Formula; Symmetry; Case; Theory; Remark; Result
gaseous PtCp(OH)3; -; -; ωB97X-D3(BJ); -; net dipole moment 5.32 D
H-covered Si(001)-2×1 with unrebonded SB steps; -; reaction H(g) + H* → H2(g) (abstraction by a radical) at a surface Si atom at a step's edge, 4.73 nm² surface cell; r2SCAN+rVV10; -; zero-point correction to ΔE_rxn, from the separated reactants to the separated products 0.06 eV
the intermediate in the aqueous cleavage of the Ti-O bond of Ti(OH)3-OTi(OH)3 (a cluster model of TiO2) by HF; -; "6 further explicit waters, etchant at 1 mol/L, a path on which the metal first binds the new group; at this point: with the bond whole and a new group other than water on the metal"; B3LYP-D4/C-PCM; -; "length of the Ti–O bond to the leaving group 1.828 angstrom; titanium–fluorine distance in the new bond 1.874 angstrom; angle θ between the newly formed bond and the bond to the leaving group (LG) 163 degrees"
baddeleyite-type hafnia; -; Sc–vacancy complex (Sc_Hf–V_O), at the O site with 3 Hf neighbors (average distance 2.08 Å), spin moment 1 μB in the 0 charge state and 0 μB in the -1 charge state, with the -1 charge state in a metastable structure; DD-r2SCAN; "the host also self-traps holes; such values missed their lab check"; "photon energy of vertical emission on hole capture at charge -1, if radiative 4.08 eV; E_abs for hole photoemission to the valence band from q = 0 (vertical) 6.06 eV"
a-InGaZnO (In:Ga:Zn = 2:3:1); -; "Ga atom (with a share of the trapped electrons; neighbours O at 1.88, 1.91 and 1.95 Å; nearest metal In at 2.65 Å; 1.81 Å from the defect) at an O vacancy (charge 0; the missing O was bonded to 1 In and 2 Ga; nearest metals In at 1.3 Å, Ga at 1.8 Å, Ga at 2.4 Å, In at 3.3 Å and Zn at 3.5 Å)"; r2SCAN ΔSCF; "not checked against measurements; a learned potential made the glass"; EB(Ga 2p) − ⟨EB(Ga 2p, defect-free film)⟩ -0.42 eV
water attack on cluster-modeled Ta₂O₅ (TaO(OH)₂-OTaO(OH)₂) with Ta-O bond rupture in aqueous solution; -; cluster-continuum, 1 added explicit waters, pure H2O, hydrolysis path; ωB97M-V/SMD//B3LYP-D4; "this method missed its lab check; in ωB97M-V/SMD it lies below a neighboring minimum, so is no barrier from that side; includes the metal's uptake of water; the metal may hold too few waters; forms with a further bridge, which can be much lower, were left out"; free energy change from the separate reactants to the Ta-O bond-breaking transition state at 25 °C 10.8 kJ mol⁻¹
gaseous YCl3(PMe3); -; name: trichloro(trimethylphosphine)yttrium; B2GP-PLYP-D3(BJ)//ωB97X-D3(BJ); not checked against measurements; "IP_vert 10.07 eV; adiabatic IE 8.68 eV; adiabatic electron affinity (EA_a) 0.57 eV; vertical detachment energy of the anion 1.13 eV"
missing Si atom close to the Si₂N₂O/Si(001) heterointerface; -; 4-fold Si-coordinated site in Si, 2.3 Å away from interface 1, EF = EV(Si), μ from elemental Si; HISS; "one site in one model; a nearby site is lower; a lower state of another sort isn't counted; not converged with the cell's size; not checked against measurements"; ΔEf, charge state -2 6.82 eV
pristine wurtzite ZnO(10-10); -; etch step CF3I(g) → CF3 (on 1 O) + I (on 2 Zn) (CF3I breaking its C-I bond), 1.34 nm² surface cell; r2SCAN+rVV10; charges from the smooth valence density; "sum of the Bader charges of the atoms from the gas phase at the TS -0.12 e; total Bader charge Q of the gas-derived atoms in the adsorbed-product structure 0.10 e"
missing O atom near the interface of a SiO₂ film on GaN(1-100); -; distance from interface 1 into the amorphous SiO₂: 0.7 Å; r2SCAN; "one site in one model; the same calculation in HSE06 missed its lab check"; ε(+1/0) − E_VBM, GaN 0.67 eV
a-InGaZnO (In:Ga:Zn = 1:4:1); -; "O atom (bonded to 2 Ga and 1 Zn; 2.54 Å from the defect) at an O vacancy holding one H (charge +1; as H on metal; the missing O was bonded to 3 Ga and 1 Zn; nearest metals Ga at 1.8 Å, Ga at 2.0 Å, Ga at 2.4 Å, Zn at 2.6 Å and Ga at 3.6 Å)"; HSE06 on r2SCAN geometries; "such values missed their lab check; a learned potential made the glass"; oxygen-17 quadrupolar coupling C_Q 6.18 MHz
Pd at an Ta site in a-Ta₄₀W₃₅Si₂₅; -; site average; RPBE on r2SCAN geometries; "not checked against measurements; a learned potential made the glass; only 2 sites gave a value"; substitutional energy with respect to bulk palladium and bulk tantalum 0.18 eV
GaF3(01-12) at its fivefold site; -; "top Ga atom (originally bonded to 5 F) carrying 3 tfac (the surface has 3 F fewer; tfac = trifluoroacetylacetonate), 2.01 nm² cell"; r2SCAN+rVV10; a state may be metastable; "q_Bader(Ga) 2.23 e; net Bader charge of all ligands -1.98 e; displacement of the Ga atom toward the vacuum 1.58 angstrom; shortest Ga–surface bond length 1.90 angstrom; number of surface atoms still bonded to the Ga atom 3"
bare RuAl(110) surface; -; "C atom (bonded to H and 2 C, and to Ru of the surface; one of 4 alike) of intact adsorbed phenol, areal coverage of 1.00 per square nanometer"; r2SCAN on r2SCAN+rVV10 geometries; -; "Bader effective charge of carbon in the ground state -0.06 e; final-state partial charge on C from Bader analysis, including the charge of the core hole -1.18 e; change in adsorbate Bader electron population from the ground state to the core-hole state (overestimates electron transfer) 0.85; range of initial-state C 1s core-level shifts among like atoms (max − min) 0.31 eV"
dissociation of [Sn(HSO₄)(H₂O)₄]⁺ into [Sn(SO₄)(H₂O)₃], H₂O and H⁺ in water; -; ligand, in any protonation state: sulfate; LC-ωPBE-D3(BJ)/SMD//B3LYP-D4 with no outer waters and a literature proton hydration energy; "the same calculation in ωB97M-V/SMD missed its lab check; the method's mean absolute error on like measurements is 4.1 log units"; pK_a at 25 °C -6.8
SrF₂ (strontium fluoride); Fm-3m; (111) cleavage, C1 (fluorite) structure, split across an interplanar gap of 1.67 Å, exposing fluorine on each side; r2SCAN; -; "cohesive stress at a rigid separation of 0.15 Å 5.55 GPa; cohesive stress at a rigid separation of 0.3 Å 7.46 GPa; cohesive stress at a rigid separation of 0.41 Å 7.82 GPa; cohesive stress at a rigid separation of 0.45 Å 7.73 GPa; cohesive stress at a rigid separation of 0.6 Å 7.05 GPa; cohesive stress at a rigid separation of 0.8 Å 5.81 GPa"
perovskite (BaZrO₃)_8 cell with Zr occupying 1 of the Ba positions and 1 more left vacant; -; lowest-energy supercell configuration found, free of stress, orthorhombic Pmm2, pseudocubic cell edges a ≤ b ≤ c; r2SCAN+rVV10; "not checked against measurements; includes local shifts around the defects"; "mean polar off-centring of zirconium along the a axis 0.000 angstrom; mean polar off-centring of zirconium along the b axis 0.000 angstrom; mean Zr polar displacement along the c axis 0.171 angstrom"
clean Pt(111); -; Hf atom (bonded to 3 N and 5 C) of intact adsorbed HfCp(NMe2)3, areal coverage of 0.94 per square nanometer; PBEsol ΔSCF on r2SCAN+rVV10 geometries; "its lab check passed, but had no case like this; its calibration, in a metal, may not carry over; less sure for a transition metal in a compound"; Hf 4f7/2 binding energy (referenced to the Fermi level, calibrated to one measured line) 15.87 eV
Ti (titanium); P6₃/mmc; triangular Ti islands of 6 atoms on the (0001) surface, one monolayer in height, in registry with no stacking fault, not reconstructed, 6×6 periodic cell, perimeter of type A steps (square microfacets) for one and type B steps (triangular microfacets) for the other; PBEsol; "not checked against measurements; includes the corners and the periodic images"; "island energy difference ΔE (A-type minus B-type steps) 158 meV; energy of the A-step island relative to the B-step island, per interatomic spacing along the perimeter 15.2 meV"
a-InGaZnO (In:Ga:Zn = 1:3:6); -; "O atom (bonded to 2 In and 2 Zn; 3.72 Å from the defect) at an O vacancy (charge 0; the missing O was bonded to 3 In and 1 Zn; nearest metals In at 2.0 Å, Zn at 2.4 Å, In at 2.5 Å, In at 2.5 Å and In at 3.0 Å)"; r2SCAN; "not checked against measurements; a learned potential made the glass; it may ionize in a larger cell; with the core hole its sign may differ"; "initial-state O 1s binding energy relative to the average for oxygen in the defect-free film 0.13 eV; defect-induced initial-state shift in the O 1s binding energy of the same atom -0.21 eV"
HfZrO4; Pc; Y on Hf's site next to interstitial H, polar orthorhombic phase, Hf and Zr in alternate (001) planes, charge +1, spin 1/2, about C1 symmetry, nucleus: Zr with 7 O at 2.06 to 2.24 Å, 2.16 Å from the atom with the most spin; HSE06; "the isotropic part is numerically unsure by about 3 MHz; the isotropic part lacks core polarization"; "⁹¹Zr principal hyperfine coupling constant of smallest magnitude 11.2 MHz; ⁹¹Zr hyperfine interaction tensor eigenvalue of second-largest magnitude 12.6 MHz; ⁹¹Zr principal hyperfine coupling constant of largest magnitude 13.5 MHz"
isolated Ti adatom on W(100); -; -; transition-state theory on r2SCAN+rVV10; "this method missed its lab check on barriers; the slab's magnetism may be an artefact"; "per-path rate constant for hopping in the lowest-barrier direction at 25 °C 1.4e-06 s⁻¹; per-path rate constant for hopping in the lowest-barrier direction at 100 °C 0.0077 s⁻¹; per-path rate constant for hopping in the lowest-barrier direction at 250 °C 140 s⁻¹; per-path rate constant for hopping in the lowest-barrier direction at 400 °C 33000 s⁻¹"
V₂AlC (vanadium aluminum carbide); P6₃/mmc; vacancy-mediated migration of Zr, substitutional on the Al site, paired with V_Al; optB86b-vdW on r2SCAN geometries; "the same calculation in r2SCAN missed its lab check; an upper bound"; activation energy of diffusion at a fixed vacancy concentration 0.79 eV
rutile stannic oxide; -; substitutional Cr impurity at the Sn site (Cr_Sn), charge +1, spin 1/2, about D2h symmetry, nucleus: O with 1 Cr at 1.90 Å and 2 Sn at 2.12 to 2.14 Å, 1.9 Å from the atom with the most spin, mean of 4 alike; HSE06; the ground state is unsure; site-projected net spin of p character (PAW sphere) -0.058 electrons